Calculations on CaCO3 (Pnma) (+1.6% biaxial strain in the (001) plane) with r2SCAN (remark: doubtful) yield a directionally averaged hole effective mass (harmonic mean) of 2.803 mₑ.